Simulation summary

We ran RPBE//rev-vdW-DF2 on cleavage of SiH4* into SiH3* and H* on CoSi(100) with Co/Si termination and 1.9 preadsorbed EtCp per nm² (cell cross-section 1.56 nm^2) (remark: it may split as it lands; the saddle has no imaginary mode on a rigid slab; the saddle is mainly another motion than the bond's breaking) and found that its activation energy from the adsorbed reactant is 0.11 eV.
We ran optB88-vdW//rev-vdW-DF2 on breakdown of IrCl(CO)3* into IrCl(CO)2* and CO* on an Ir(111) surface carrying a preadsorbed Zn layer of 15.5 atoms per nm² (cell cross-section 1.03 nm^2) (remark: the same calculation in rev-vdW-DF2 missed its lab check on clean surfaces' barriers; it may split as it lands; the barrier may be too high, as the path starts above the reactants' lowest state; the path may rise further; only an estimate, as no saddle converged; further bonds break past the saddle) and found that its activation energy from the adsorbed reactant is 1.31 eV.
We ran RPBE//rev-vdW-DF2 on the reaction Al(CH3)3* → Al(CH3)2* + CH3* on Al-terminated γ-TiAl(110) precovered with 4.4 N(CH3)2 per nm² (cell cross-section 1.37 nm^2) (remark: an adsorbed state may be short-lived; it may split as it lands; the saddle has no imaginary mode on a rigid slab; the layer rearranges into a higher form than its reference, and a lower one may exist; the reactant is unbound in this method, so this means little) and found that its activation energy from the adsorbed reactant is 2.57 eV.
When dissociation of adsorbed AlH(CH3)2 into Al(CH3)2* and H* on Al-terminated Al3Ta(110) bearing 8.6 CH3O per nm² (cell cross-section 1.4 nm^2) is calculated with optB88-vdW//rev-vdW-DF2 (remark: the same calculation in rev-vdW-DF2 missed its lab check on clean surfaces' barriers; the surface itself rearranges; the layer rearranges into a higher form than its reference, and a lower one may exist; an adsorbed state may be short-lived; the layer has a lower arrangement that the search missed; the barrier may be too low, as DFT didn't follow the whole path), the activation energy from the adsorbed reactant is 0.59 eV.